{"compound": "FeB-type titanium monoboride", "system": "-1.2% (010) biaxial strain", "method": "rVV10", "density of states within about 0.2 eV of the Fermi level [states/eV per atom]": 0.504, "energy relative to the unstrained cell [meV/atom]": 4.980, "mean in-plane stress, positive in tension [GPa]": -6.357}